Computed values

When tetragonal Rb2WClI4Br in I4mm is calculated with mBEEF, the formation energy per atom is -1.00 eV atom⁻¹.

When Sc6Ge2N in Fm-3m is calculated with BEEF-vdW, the formation energy per atom is -0.78 eV atom⁻¹.

When cubic Zr3SnO8 in P-43m is calculated with r2SCAN, the formation energy per atom is -3.28 eV atom⁻¹.

We ran PBEsol on monoclinic Hg6Cd2Se3STe4 in Pm and found that its formation energy per atom is -0.22 eV atom⁻¹.

We ran TM on monoclinic MoVSe4 in Pm (remark: doubtful: it includes the strain energy of another functional's geometry) and found that its formation energy per atom is -0.72 eV atom⁻¹.

When W4Mo4CoNi in P1 is calculated with BEEF-vdW (remark: doubtful: it includes the strain energy of another functional's geometry), the formation energy per atom is 0.18 eV atom⁻¹.

We ran HSE06 on rhombohedral Nb2Ta3Al in R-3m (remark: doubtful: it includes the strain energy of another functional's geometry) and found that its formation energy per atom is 0.03 eV atom⁻¹.

When rhombohedral Sn2Ge3Te5 in R3m is calculated with r2SCAN (remark: doubtful: it includes the strain energy of another functional's geometry), the formation energy per atom is -0.11 eV atom⁻¹.

We ran mBEEF on tetragonal Zr4PdAg in P4/mmm (remark: doubtful: it includes the strain energy of another functional's geometry) and found that its formation energy per atom is -0.36 eV atom⁻¹.

When tetragonal FePt4Ni4 in I4/mmm is calculated with r2SCAN+rVV10, the formation energy per atom is -0.20 eV atom⁻¹.

We ran PBEsol on Mg2HgZnSeS3 in Cm and found that its formation energy per atom is -0.91 eV atom⁻¹.

When tetragonal VMoFe2 in P4/mmm is calculated with r2SCAN, the formation energy per atom is 0.20 eV atom⁻¹.